Computed values

1. Al$_2$AgNi(110) slab in #123, 10.2 Å thick: HSE06 calculated E$_g$ 0.0 eV
2. Ga$_5$Co$_2$La in #71: r2SCAN electronic density of states near the Fermi level (within about 0.2 eV) 0.507 states/eV per atom
3. NiPt$_2$ in #141: PBEsol average volume per atom 14 A^3/atom
4. SiO$_2$ (silicon(IV) oxide) in #122, Li$_\text{Si}$, dopant: Li, 25%: optPBE-vdW calculated largest eigenvalue gap in the neighborhood of the Fermi level 3.712 eV, calculated highest occupied to lowest unoccupied eigenvalue gap 0.000 eV [lab value: undoped SiO2 (phase not stated): band gap = 9.0 eV (300 K)]
5. Ga$_4$AlNP$_4$ in #8: r2SCAN average volume per atom 18 A^3/atom
6. Ga6PSb5 in P3m1, Si substituting for Sb (site 4 of 5), 1 in 15: r2SCAN calculated highest occupied to lowest unoccupied eigenvalue gap 0.000 eV
7. MnKSbI$_6$ in #149: MACE-MPA-0 (machine-learned potential) E$_{form}$ -0.8 eV per atom
8. Ag$_2$Sr$_3$ in #148, Ag$_\text{Sr}^{0}$ (4-fold site), calculated in a cell of 30 atoms: r2SCAN average nearest-neighbor outward relaxation at the defect site 0.044 Å, greatest distance moved by any host atom 0.263 Å
9. SnHf$_3$N$_2$ in #194, V$_\text{N}^{0}$, 36-site supercell, all Δμ = 0 relative to the elemental phases: r2SCAN+SOC (remark: doubtful: it includes the strain energy of another functional's geometry) energy of formation 3.6 eV
10. Pd$_5$Fe$_3$(110) slab in #123, 3.8 Å thick: PBEsol+SOC work function 4.9 eV
11. Ti$_2$ScSr$_3$O$_9$ in #164, N$_\text{O}$ (next to 2 Ti), substitution level 1/18: r2SCAN substitutional energy 5.1 eV
12. Sr2Au6Ge3 in P31m, neutral Au vacancy (3-fold site), 33-atom cell: HSE06 electronic density of states near the Fermi level (within about 0.4 eV) 0.355 states/eV per atom